* hexagonal AlCo4Ge (space group #187): SevenNet-l3i5 (machine-learned potential) lowest optical phonon at the zone centre (negative if imaginary) -107.7 cm⁻¹
* Sn2PtS3Se3 (space group Cm), +2.4% biaxial strain in the (001) plane, other dimensions held: r2SCAN theoretical smallest direct gap 1.385 eV
* Li3Cu5O4 (space group C2): MACE-MPA-0 (machine-learned potential) lowest optical phonon at the zone centre (negative if imaginary) 67.17 cm⁻¹
* orthorhombic Sn4SSeTe2 (space group #25): PBE density 5.842 g/cm³, mean distance to the nearest neighbour 2.985 Å, lattice constant a 4.349 Å, lattice constant b 6.232 Å, lattice constant c 8.822 Å, mean distance from the Sn site to its 6 nearest neighbours 3.109 Å
* tetragonal InAuCs2Br6 (space group #139): optB88-vdW theoretical smallest direct gap 0.784 eV
* trigonal PbSi7C8 (space group #156): PET-OMat-S (machine-learned potential) elastic constant C44 118.0 GPa, Poisson's ratio (Hill average) 0.184, longitudinal speed of sound in a polycrystal 9.077 km/s, transverse speed of sound in a polycrystal 5.651 km/s, elastic Debye temperature 824.5 K
* trigonal SnSi2CGe2 (space group #156): PBE shear modulus (Hill average) 26.49 GPa, Young's modulus (Hill average) 70.06 GPa, elastic constant C11 80.20 GPa, elastic constant C12 43.40 GPa, elastic constant C13 55.65 GPa, elastic constant C33 160.4 GPa
* cubic MnNaH3 (space group #221), +0.75% equibiaxial strain in (111): MS2 (remark: not the ground state) theoretical band gap 1.20 eV
* GeBiSbTe4, 2D slab: HSE06 (remark: doubtful) ionization potential 5.42 eV
* monoclinic Ni2AuCoSi4 (space group #6), -1% equibiaxial strain in (001): PET-OMAD-S (machine-learned potential) energy relative to the unstrained cell 2.050 meV/atom, mean in-plane stress, positive in tension -2.625 GPa
* GeSiN2O (space group P21), +3% biaxial strain in the (100) plane, other dimensions held: GLLB-SC theoretical band gap 5.08 eV
* tetragonal GeBiInSe4 (space group #119): PET-OMat-S (machine-learned potential) (remark: without LO-TO splitting) top optical phonon 143 cm⁻¹
* MnNiAl (space group P63/mmc), +2% uniaxial strain along [1-100]: r2SCAN+rVV10 density of states within about 0.2 eV of the Fermi level 0.438 states/eV per atom, spin polarisation near the Fermi level -7.80 %, largest spin moment on one atom 3.662 μB
* Pb3SnRu2O9 (space group P4/mmm), +2% biaxial strain in the (100) plane, other dimensions held: PET-OMat-S (machine-learned potential) energy relative to the unstrained cell 10.94 meV/atom, mean in-plane stress, positive in tension 6.237 GPa
* orthorhombic TiZr2HfSi8 (space group #38): WC (remark: doubtful: it includes the strain energy of another functional's geometry) energy of formation -0.67 eV per atom
* HfRhGe (space group P-62m), +2% biaxial strain in the (0001) plane: PBEsol theoretical band gap 0.00 eV
* orthorhombic Pb3F5I (space group #36): SevenNet-l3i5 (machine-learned potential) (remark: doubtful: it relaxed to a cell whose proportions differ from the given one's by over 8%) volume 22.5 Å³ per atom
* WTe2, sheet, +3% biaxial strain in its plane: PET-OMAD-S (machine-learned potential) lowest optical phonon at the zone centre (negative if imaginary) 118.0 cm⁻¹
* monoclinic Ti2NbHfO8 (space group #6), shear strain of +2.4% between the [100] and [010] directions: MACE-MPA-0 (machine-learned potential) energy relative to the unstrained cell 0.785 meV/atom, shear stress 1.690 GPa
* monoclinic Sn3Sr2BaO6 (space group #5), lattice fixed to that of BaSr2Co3O6: LDA mean distance to the nearest neighbour 2.114 Å, mean distance from the Sn site to its 4 nearest neighbours 2.052 Å
* Mg2Zn3O5 (space group R3m): LDA hole mass (harmonic mean over directions) 0.766 m_e
* hexagonal PbHgFe4 (space group #187): MACE-MPA-0 (machine-learned potential) energy of formation 0.53 eV per atom
* trigonal Zn3Hg3Mg2S8 (space group #156): PET-OMAD-S (machine-learned potential) shear modulus (Hill average) 19.12 GPa, Young's modulus (Hill average) 52.01 GPa, elastic constant C11 84.83 GPa, elastic constant C12 48.81 GPa, elastic constant C13 45.88 GPa, elastic constant C33 109.8 GPa
* Cu2CrSnS4 (space group I-42m): MACE-MPA-0 (machine-learned potential) (remark: doubtful: it relaxed to a cell whose proportions differ from the given one's by over 8%) bulk modulus 61 GPa